| compound | case | theory | remark | result |
|---|---|---|---|---|
| clean (0001) surface of ruthenium | reaction [C5H7O2]* + RuCpEt(CO)2 → [C5H7O2]Ru(C5H5)Et(CO)* + CO (RuCpEt(CO)2 = dicarbonyl(cyclopentadienyl)(ethyl)ruthenium) at a full inhibitor layer of acetylacetone (enol) (bound by Hacac → C5H7O2* + ½ H2; 2.5 per nm²), less one molecule per cell,, at a gas pressure of 10 Pa, in a 1.57 nm² simulation cell | transition-state theory on r2SCAN+rVV10 | not checked against measurements; from a constrained structure, not a true saddle; with estimated vibrations | lg(r_net / s⁻¹) per site, competing pathways excluded, T = 150 °C -8.7; lg(r_net / s⁻¹) per site, competing pathways excluded, T = 250 °C -6.9; lg(r_net / s⁻¹) per site, competing pathways excluded, T = 350 °C -5.8 |
| a-Si₃N₄ with an areal density of 4.3 per nm² for NH₂ and 4.3 per nm² for NH | reaction C2H5S2* + H* → ethanedithiol at a full inhibitor layer of 1,2-ethanedithiol (bound by ethanedithiol + NH2* → C2H5S2* + NH3; 3.4 per nm²), cell footprint 1.16 nm² | transition-state theory on optB88-vdW//r2SCAN+rVV10 | r2SCAN+rVV10 missed its lab check on layers' densities and losses; a lower path may exist; its edge-sharing tetrahedra may be unusually reactive; one patch of a glass that a learned potential made; the adsorbed product is no minimum; the products lie above the transition state; the reference surface relaxed to a lower form; the slab has a lower form; with estimated vibrations | lg(r_net / s⁻¹) per site, competing pathways excluded, T = 150 °C -22.3; lg(r_net / s⁻¹) per site, competing pathways excluded, T = 250 °C -14.7; lg(r_net / s⁻¹) per site, competing pathways excluded, T = 350 °C -9.6; lg(r_net / s⁻¹) per site, competing pathways excluded, T = 450 °C -5.9 |
| amorphous SiO₂ surface with an OH density of 4.1 nm⁻² | reaction O-H* + Ru(cymene)(chd) → O-Ru(cymene)(chd·H)* (Ru(cymene)(chd) = (1,3-cyclohexadiene)(p-cymene)ruthenium) at a full inhibitor layer of (dimethylamino)trimethylsilane (bound by SiMe3(NMe2) + H* → SiC3H9* + C2H7N; 2.8 per nm²), at a gas pressure of 10 Pa, in a 1.45 nm² simulation cell | transition-state theory on optB88-vdW//r2SCAN+rVV10 | not checked against measurements; a spectator ligand has slipped on or left its metal; one patch of a glass that a learned potential made; the product can fall back, so it assumes a further step that takes 1 s; the slab has a lower form; with estimated vibrations | lg(r_net / s⁻¹) per site, competing pathways excluded, T = 150 °C -30.4; lg(r_net / s⁻¹) per site, competing pathways excluded, T = 250 °C -27.7; lg(r_net / s⁻¹) per site, competing pathways excluded, T = 350 °C -25.8 |
| amorphous HfO₂ surface with an OH density of 6.7 nm⁻² | reaction O-H* + MoOF4 → O-MoF4(OH)*, at a gas pressure of 10 Pa, in a 1.19 nm² simulation cell | transition-state theory on rev-vdW-DF2//r2SCAN+rVV10 | this method missed its lab check on sticking probabilities; a higher saddle may lie on the way; includes a rearrangement of the surface; one patch of a glass that a learned potential made; other bonds change too; the adsorbed molecule has a nearly broken bond; the product can fall back, so it assumes a further step that takes 1 s; the saddle may be that of another motion; with estimated vibrations | lg(r_net / s⁻¹) per site, competing pathways excluded, T = 150 °C -15.1; lg(r_net / s⁻¹) per site, competing pathways excluded, T = 250 °C -12.3; lg(r_net / s⁻¹) per site, competing pathways excluded, T = 350 °C -10.5; lg(r_net / s⁻¹) per site, competing pathways excluded, T = 450 °C -9.3 |
| bare W(110) | reaction [S]* + Mo(PhEt)2 → [S]Mo(PhEt)* + PhEt (Mo(PhEt)2 = bis(ethylbenzene)molybdenum) at a full inhibitor layer of butanethiol (bound by BuSH → C4H9* + S* + ½ H2; 2.7 per nm²), 1.48 nm² cell, gas at 10 Pa | transition-state theory on r2SCAN+rVV10 | not checked against measurements; a structure isn't fully relaxed; from a constrained structure, not a true saddle; with estimated vibrations | lg(r_net / s⁻¹) per site, competing pathways excluded, T = 150 °C -18.9; lg(r_net / s⁻¹) per site, competing pathways excluded, T = 250 °C -15.8; lg(r_net / s⁻¹) per site, competing pathways excluded, T = 350 °C -13.7 |
| amorphous Al₂O₃ surface with an OH density of 7.2 nm⁻² | reaction O-H* + MoCl5 → O-MoCl4* + HCl at a full inhibitor layer of benzenethiol (bound by PhSH + OH* → C6H5S* + H2O; 2.7 per nm²), at a gas pressure of 10 Pa, in a 1.11 nm² simulation cell | transition-state theory on HSE06-D3(BJ)//r2SCAN+rVV10 | not checked against measurements; from a constrained structure, not a true saddle; one patch of a glass that a learned potential made; the separated products may be too high; the slab has a lower form; with estimated vibrations | lg(r_net / s⁻¹) per site, competing pathways excluded, T = 250 °C -0.3; lg(r_net / s⁻¹) per site, competing pathways excluded, T = 400 °C 0.4; lg(r_net / s⁻¹) per site, competing pathways excluded, T = 550 °C -0.1 |